Computed values

With HSE06 hybrid DFT, we obtain for the (11-20) surface of PtAg3 [R-3m] (8.4 Å film) a computed electronic band gap of 0.00 eV.

With HSE06 hybrid DFT, we obtain for the neutral point defect V_Cd (next to 2 S and 2 Te) in tetragonal ordered CdS₀.₇₅Te₀.₂₅ [P-4m2, #115] (32-atom supercell) (remark: doubtful: the moment doesn't fit the electron count, so bands are partly filled on this k-mesh) a computed largest energy gap near the Fermi level of 1.274 eV, a computed E_LUMO − E_HOMO of 0.000 eV, a net spin magnetization integrated over the cell of 1 Bohr magnetons and a largest atomic spin magnetic moment of 0.258 Bohr magnetons.

Calculations on tetragonal SrAu₂ZnSn [I-4m2, #119] with PET-OMAD-S (machine-learned potential) yield an elastic constant C44 of 24.59 GPa, a Poisson's ratio (Voigt–Reuss–Hill average) of 0.391, a v_L (polycrystal) of 3.046 km/s, a polycrystalline transverse sound velocity of 1.289 km/s and a θ_D^el of 153.6 K.

With HSE06 hybrid DFT, we obtain for orthorhombic lithium metazirconate (1 0 0) [Cmmm, #65] (t_film = 10.5 Å) a surface formation energy of 0.98 J m⁻².

With HSE06 hybrid DFT, we obtain for B11 TiAu (1 0 0) [P4/nmm, #129] (t_film = 5.0 Å) (remark: doubtful: it includes the strain energy of another functional's geometry) a surface formation energy of 2.06 J m⁻².

With r2SCAN meta-GGA, we obtain for monoclinic SrNi₂In₂ (1 1 0) [C2/m, #12] (t_film = 11.4 Å) a workfunction of 4.02 eV.

Calculations on a (001) film of CaNiIn2 (about 8 Å thick, with Al for the outermost In) with r2SCAN meta-GGA yield a computed electronic band gap of 0.00 eV.

Calculations on Mn2FeGa [Fm-3m] with MACE-MPA-0 (machine-learned potential) (remark: without LO-TO splitting) yield a highest phonon wavenumber at q = 0 (without LO–TO splitting) of 236 cm^-1.